Computed values

| formula | system | theory | Sb 5p character of the added electron's orbital in the geometry-optimised anion [%] | Cl 3p character of the added electron's orbital in the geometry-optimised anion [%] | O 2p character of the added electron's orbital in the geometry-optimised anion [%] | √⟨r²⟩ of the excess-electron orbital at the anion's equilibrium structure [Å] |
|---|---|---|---|---|---|---|
| gaseous SbCl2(OiPr) | name: dichloro(isopropoxo)antimony | ωB97M-V//ωB97X-D3(BJ) | 78 | 14 | 4 | 1.9 |